First-principles data

short-circuited IrO2(100)/Pca2_1-Hf0.5Zr0.5O2(001)/IrO2(100) heterostructure with each electrode terminated by its O plane, 8 cation planes thick, ordered alloy, rutile IrO2 strained to fit the film, abrupt single-domain model, polarization counted from cubic fluorite, planes counted from the interface that the polarization points away from | r2SCAN+rVV10 (remark: not checked against measurements; the film became distorted at an interface) | mean QTAIM charge of the cations in cation plane 1 2.65 e | mean QTAIM charge of the cations in cation plane 2 2.67 e | mean QTAIM charge of the cations in cation plane 3 2.68 e | mean QTAIM charge of the cations in cation plane 4 2.67 e | mean QTAIM charge of the cations in cation plane 5 2.67 e | mean QTAIM charge of the cations in cation plane 6 2.67 e
initially bare Si0.5Ge0.5(100), with buckled dimers (p(2×2)), after adsorbing 16.3 F per nm², removal of one surface atom as GeF4(g), 1.23 nm² cell | RPBE//r2SCAN+rVV10 (remark: not checked against measurements; a rebuilt layer, which a real surface needn't reach; an upper bound; one random arrangement of the alloy) | lowest removal energy found among the sites, with any ligands supplied by the surface 3.51 eV
initially bare anatase TiO2(101), after replacing 2.6 O per nm² by 2 Br each, 1.16 nm² cell | HSE06//r2SCAN+rVV10 | change in the vacuum level from the unmodified surface, with potentials aligned deep in the slab 0.97 eV
quartz (SiO2) [P3221], complex formed by a fluorine interstitial defect and a fluorine interstitial defect, charge -1, spin 1/2, about C1 symmetry, nucleus: Si with 4 O at 1.60 to 1.66 Å, 1.66 Å from the atom with the most spin | PBEsol on HSE06 geometries (remark: this charge is never the stable one; HSE06, which gave the structure, may spread the hole too far; the isotropic part lacks core polarization) | ²⁹Si Fermi contact term 15.6 MHz | anisotropic HF interaction constant b for ²⁹Si (defined by A∥ = a + 2b) -1.03 MHz
aqueous oxidation of the Si-Si bond of SiH3-SiH3 (a cluster model of silicon) by H2SO5, one-step oxidation by 1 molar preassociated etchant with 3 added explicit waters | LC-ωPBE-D3(BJ)/SMD//B3LYP-D4 (remark: this method missed its lab check) | ΔG‡ at 25 °C (maximum rise in G from the reactants or any prior minimum) 153.6 kJ/mol | log10 of the pseudo-first-order Eyring rate constant per bond in s⁻¹ at 25 °C and 1 mol/L preassociated etchant -14.1
the gas-phase dissociation MoO2H → MoO2 + H | PBE0-D3(BJ)//ωB97X-D3(BJ) (remark: not checked against measurements) | bond strength (BDE, 0 K) 2.92 eV
beta-Si3N4, complex formed by an oxygen interstitial defect and germanium incorporated on the silicon sublattice, charge -1, spin 1/2, about C1 symmetry, nucleus: N with 2 Si at 1.71 to 1.78 Å and 1 Ge at 1.82 Å, 2.17 Å from the atom with the most spin | r2SCAN on HSE06 geometries (remark: this charge is never the stable one; in a test radical the isotropic part was over 25% off the all-electron value) | isotropic hyperfine parameter A_iso of ¹⁴N 13.8 MHz | b(¹⁴N) in A∥ = a + 2b 12.9 MHz
reaction Co(CH3NC(CH3)NCH2)* → Co* + CH3NC(CH3)NCH2* on Co/Si-terminated CoSi(100) precovered with 6.8 SiCl per nm², in-plane cell area 1.17 nm² | rev-vdW-DF2 (remark: this method puts whole depositions too far uphill; the layer rearranges into a higher form than its reference, and a lower one may exist; an adsorbed state may be short-lived; the layer has a lower arrangement that the search missed) | reaction energy at infinite separation of the adsorbed species -0.49 eV
Pca2_1 ZrO2:(Y,Sc) with 3.12% Y and 3.12% Sc on the cation sublattice and 1.56% charge-compensating V_O on the O sublattice, zero external stress, one special quasi-random Zr30YScO63 cell, domain-wall-free switching with interchange of the spacer and polar layers | r²SCAN (remark: the same calculation in r2SCAN+rVV10 missed its lab check; real films switch at far lower fields) | intrinsic coercive field from max. dE/dP along the path, forward switching 8.7 MV/cm | Ec (intrinsic, max. path slope, backward) 6.2 MV/cm
Si3N4/Si(001) interface, N atom (bonded to 2 Si at 1.63 to 1.65 Å with an angle of 127°; 0.0 Å from the defect's centre; 0.3 Å into the amorphous Si3N4 from the interface) at an N dangling bond (backed by two Si) (charge -1; 0.3 Å into the amorphous Si3N4 from the interface) in a stack | PBEsol ΔSCF on HSE06 geometries (remark: atoms' shifts narrowly missed their lab check; one small model of the interface) | N 1s core-electron binding energy shift (ΔCEBE), zeroed at the interior average of the amorphous Si3N4 film without the defect -2.41 eV | N 1s initial-state shift with respect to the average binding energy in the interior of the amorphous Si3N4 without the defect -1.83 eV | screening contribution to the N 1s binding-energy shift with respect to the average inside the a-Si3N4 without the defect -0.58 eV
CoSi2 [Fm-3m], random distribution of interstitial oxygen, defect-to-lattice-site ratio 2.9:100 | GGA-PBEsol | typical nearest-neighbor distance d(O–O) 4.81 Å | typical interatomic distance from oxygen to the closest cobalt atom 1.98 Å | typical interatomic distance from oxygen to the closest silicon atom 1.68 Å | typical nearest-neighbor distance d(Co–Co) 3.73 Å | typical interatomic distance from cobalt to the closest silicon atom 2.27 Å | typical nearest-neighbor distance d(Si–Si) 2.63 Å
splitting of the Si–O linkage of Si(NH2)(OH)2-OSiH3 (a molecular model of silicon oxynitride) by the HF2⁻ anion in aqueous media, microsolvated by 3 additional waters, etchant at 1 mol L⁻¹, second alternative to the lowest-energy path found, associative mechanism | DLPNO-CCSD(T)/CBS//B3LYP-D4 plus ωB97M-V/SMD solvation (remark: this method missed its lab check) | ΔG‡ at 25 °C (maximum rise in G from the reactants or any prior minimum) 77.1 kJ/mol
OH-terminated α-Al2O3(0001) with a bridging-OH coverage of 15.3 per nm², reaction O-H* + SiH2Cl2 → O-SiH2Cl* + HCl (first ligand exchange), A = 1.37 nm² per surface cell | r2SCAN+rVV10 | Si–O distance for the bond formed in the reaction, in the product 1.82 Å
bare TiN(100), etch step *Ti + *NH2 + HCl(g) → *Ti-Cl + NH3(g) (HCl turning NH2 into NH3; once the site has reacted with 2 HCl), 1.16 nm² cell | RPBE//r2SCAN+rVV10 (remark: not checked against measurements; a better way to the gas may need less; its electronic state is in doubt; no saddle was found; the barrier from the intact adsorbed state is unknown) | highest overall barrier between any state and a later state, with the desorption step counted 0.80 eV
wurtzite GaN [P63mc], sodium incorporated on the gallium sublattice, charge +1, spin 3/2, about C3v symmetry, nucleus: N with 3 Ga at 1.94 to 1.96 Å and 1 Na at 2.23 Å, with the most spin, mean of 3 alike | HSE | isotropic hyperfine parameter A_iso of ¹⁴N 8.33 MHz | b(¹⁴N) in A∥ = a + 2b 11.7 MHz | ¹⁴N NQCC 3.94 MHz | EFG asymmetry (Vxx − Vyy)/Vzz 0.03 | atomic spin population (Voronoi partitioning) 0.750 electrons | net s-electron spin within the atom's projector augmented-wave sphere 0.019 electrons
gas-phase dissociation GaMeF → GaF + CH3 | ωB97M-V//ωB97X-D3(BJ) (remark: not checked against measurements) | bond strength (BDE, 0 K) 0.68 eV